Calculated properties

When a cadmium-for-hafnium substitution (Cd(Hf)) in baddeleyite-type HfO2 (charge -1, spin 1/2, about C1 symmetry, nucleus: Hf with 7 O at 1.98 to 2.31 Å, 4.69 Å from the atom with the most spin) is calculated with PBEsol on HSE06 geometries (remark: this charge is never the stable one; the isotropic part lacks core polarization), the Hf-177 isotropic HFCC is 10.8 MHz and the ¹⁷⁷Hf dipolar HFC A_dip (A∥ = A_iso + 2A_dip) is 1.70 MHz.